At the optB86b-vdW level, a parallel bilayer of BN in Ab Ab stacking (at +1% biaxial strain, sites lettered from the bottom, anions in capitals) (remark: not checked against measurements; sensitive to the choice of valence shells) shows an energy relative to Ab Bc stacking of 28.60 meV per unit cell and an interlayer spacing between the facing atomic planes of 3.556 Å.